1. cyclo[CH(O)CHCHCHCHCH](ads) on Ru(101̄5): rev-vdW-DF2 shortest O-Ru distance (adsorbate O, surface Ru) 1.93 Å, shortest C-Ru distance (adsorbate C, surface Ru) 2.12 Å, intra-adsorbate O–C bond length 1.43 Å, largest C-C bond length inside the adsorbate 1.52 Å